{"compound": "ScNbZr6", "space_group": "P-6m2, hexagonal", "method": "BEEF-vdW", "density of states within about 0.2 eV of the Fermi level [states/eV per atom]": 1.088}
{"compound": "Rh3CuAl2", "space_group": "P3m1, trigonal", "method": "HSE06", "density of states within about 0.2 eV of the Fermi level [states/eV per atom]": 0.370, "shear modulus (Hill average) [GPa]": 82.31, "Young's modulus (Hill average) [GPa]": 214.3, "elastic constant C11 [GPa]": 321.0, "elastic constant C12 [GPa]": 108.6, "elastic constant C13 [GPa]": 103.3}
{"compound": "La4Ir3Si", "space_group": "Pmm2", "system": "at 3 GPa", "method": "r²SCAN", "density of states within about 0.2 eV of the Fermi level [states/eV per atom]": 0.559}
{"compound": "Ag2AuIn4", "space_group": "C2/m, monoclinic", "method": "PBEsol", "density of states within about 0.2 eV of the Fermi level [states/eV per atom]": 0.392}
{"compound": "AgIn6Sn", "space_group": "P4/mmm, tetragonal", "method": "r²SCAN", "density of states within about 0.2 eV of the Fermi level [states/eV per atom]": 0.398}
{"compound": "NiGaSe2", "space_group": "P-4m2", "system": "at 1.5 GPa", "method": "mBEEF", "density of states within about 0.2 eV of the Fermi level [states/eV per atom]": 0.655, "mean Fermi velocity [10⁵ m/s]": 2.942}
{"compound": "CdI2-type zirconium ditelluride", "method": "LDA", "density of states within about 0.2 eV of the Fermi level [states/eV per atom]": 0.341, "mean Fermi velocity [10⁵ m/s]": 5.565, "shear modulus (Hill average) [GPa]": 24.48, "Young's modulus (Hill average) [GPa]": 59.49, "elastic constant C11 [GPa]": 82.56, "elastic constant C12 [GPa]": 18.36}
{"compound": "FeCo4Cu3", "space_group": "Pmmm", "system": "+3% biaxial strain in the (100) plane, other dimensions held", "method": "PBEsol", "density of states within about 0.2 eV of the Fermi level [states/eV per atom]": 1.028, "spin polarisation near the Fermi level [%]": -66.68, "largest spin moment on one atom [μB]": 2.678, "energy relative to the unstrained cell [meV/atom]": 23.52, "mean in-plane stress, positive in tension [GPa]": 10.70}
{"compound": "Co2LiSi", "space_group": "Fm-3m, cubic", "system": "with the lattice vectors of Co2FeSi", "method": "r²SCAN", "density of states within about 0.2 eV of the Fermi level [states/eV per atom]": 0.447, "mean Fermi velocity [10⁵ m/s]": 4.873, "shear modulus (Hill average) [GPa]": 100.0, "Young's modulus (Hill average) [GPa]": 233.8, "elastic constant C11 [GPa]": 241.6, "elastic constant C12 [GPa]": 55.50}
{"compound": "Sr2Fe2OSe2F2", "space_group": "I4/mmm, tetragonal", "system": "FM spin arrangement", "method": "r²SCAN", "density of states within about 0.2 eV of the Fermi level [states/eV per atom]": 0.233, "spin polarisation near the Fermi level [%]": -99.99, "largest spin moment on one atom [μB]": 3.536}
{"compound": "oxygen", "space_group": "I4/mmm, tetragonal", "system": "4 GPa, Fmmm starting configuration", "method": "r2SCAN-L", "remark": "doubtful: the cell's symmetry or starting geometry may have kept it from a lower structure", "density of states within about 0.2 eV of the Fermi level [states/eV per atom]": 0.379, "mean Fermi velocity [10⁵ m/s]": 5.640, "enthalpy relative to the I4/mmm structure [meV/atom]": 0.000}
{"compound": "Ir2Mo2Si3Ge", "space_group": "P4mm, tetragonal", "method": "vdW-DF-cx", "density of states within about 0.2 eV of the Fermi level [states/eV per atom]": 0.661}
{"compound": "Ca3LaSe4", "space_group": "Cmmm", "system": "-1.5% uniaxial strain along [010]", "method": "PBEsol", "density of states within about 0.2 eV of the Fermi level [states/eV per atom]": 0.259, "energy relative to the unstrained cell [meV/atom]": 2.682, "uniaxial stress, positive in tension [GPa]": -2.140}
{"compound": "TiZr2C2", "space_group": "Immm, orthorhombic", "method": "HSE12", "density of states within about 0.2 eV of the Fermi level [states/eV per atom]": 0.353}
{"compound": "Ta4AuC2As", "space_group": "P-6m2", "method": "PBEsol", "density of states within about 0.2 eV of the Fermi level [states/eV per atom]": 0.386}
{"compound": "AuCd-type MoPt", "system": "(001) biaxial strain, ε = -1.5%", "method": "mBEEF", "density of states within about 0.2 eV of the Fermi level [states/eV per atom]": 0.552, "mean Fermi velocity [10⁵ m/s]": 4.535, "energy relative to the unstrained cell [meV/atom]": 14.28, "mean in-plane stress, positive in tension [GPa]": -10.55}